{"formula": "trigonal TiNbTe4", "sg": "P3m1", "xc": "r2SCAN+rVV10", "magnetic moment [μB/atom]": 0.16}